Calculated properties

Q: What does DFT (PBEsol) give for Ba4 Se3 Te1 [#139]?
A: The Debye temperature (elastic) is 202.2 K.

Q: What does RPA@r2SCAN give for ZrIrSb [F-43m]?
A: The ΔEf is -1.04 eV atom⁻¹.

Task: estimate the DFT (PBEsol) result for CaMgAu2Si [I-4m2].
Answer: DOS within ~0.2 eV of EF 0.516 states/eV per atom, direction-averaged Drude plasma frequency 5.405 eV, intraband plasma frequency ωp (E ∥ ab) 5.371 eV, c-axis unscreened plasma energy 5.471 eV, product of resistivity and electron mean free path, averaged over directions 11.49 10⁻¹⁶ Ω m² and in-plane ρ0 × λ (⊥ c) 11.16 10⁻¹⁶ Ω m²

Task: estimate the mBEEF result for Mg3Ti4Al intermetallic [#123] (with the lattice vectors of Mg3Sc4Al).
Answer: DOS within ~0.2 eV of EF 0.985 states/eV per atom, spin polarization near the Fermi level 26.93 % and largest local magnetic moment (spin contribution) 1.290 μ_B

Task: estimate the DD-r2SCANH result for Y3In3Bi2O14 [C2].
Answer: calculated VBM–CBM gap 3.11 eV

Q: What does MACE-MPA-0+D3(BJ) (machine-learned potential) give for α-N [#205]?
A: The V/N is 23.0 Å3/atom.

Task: estimate the SevenNet-0 (machine-learned potential) result for AlSiS3 [P-31m].
Answer: ΔEf -0.76 eV atom⁻¹

Task: estimate the DFT (LDA) result for MnFe2In intermetallic [#225].
Answer: total magnetic moment per atom 0.52 Bohr magnetons per atom